the reaction Si2H6* → 2 SiH3* on Rh(211) precovered with 5.6 Cl per nm², 1.07 nm² cell by optB88-vdW//rev-vdW-DF2 (remark: not checked against measurements; an adsorbed state may be short-lived; only a state on top of the layer, and a chemisorbed one may have been missed; it may split as it lands) → reaction energy (each species adsorbed separately) -3.23 eV